Formula; Space group; System; Functional; Remark; Result
strontium scandium oxide SrScO₂; P2₁/m, No. 11; -; r²SCAN; -; net moment 0.0 μB per atom
aluminum zirconium molybdenum sulfide AlZrMoS₅; R3m, No. 160; -; r2SCAN+rVV10; -; "density 3.98 g/cm³; energy above competing phases 40 meV/atom; cohesive energy 5.21 eV/atom; states at Fermi level 0.30 per eV per atom"
MgSc₂GaTiN₅; P3m1, No. 156; -; r²SCAN; -; volume 11 Å³ per atom
MgTi4V7O16; R-3m; -; r2SCAN+U; the magnetic order is undecided; net moment 0.0 μB per atom
ThFeCH; P4₂/mmc, No. 131; double counting: fixed, bands: r2scan, kelvin: 600; r2SCAN+DMFT at 600 K with a fixed double counting, paramagnetic; -; "paramagnet's gap by DMFT 0.0 eV; paramagnet's largest lasting local moment along one axis by DMFT 0.64 μB; largest instantaneous local moment along one axis by DMFT 1.86 μB"
vanadium selenide V₃Se₅; C2/m, No. 12; -; r2SCAN+rVV10; -; energy of formation -1.0 eV per atom
ZnGeSb₂; Pmma, No. 51; (1 0 3) surface; r2SCAN+rVV10; -; surface energy 0.7 J/m²
MgAlPO; P2, No. 3; -; r2SCAN+rVV10; -; "density 2.68 g/cm³; energy above competing phases 101 meV/atom; cohesive energy 4.77 eV/atom"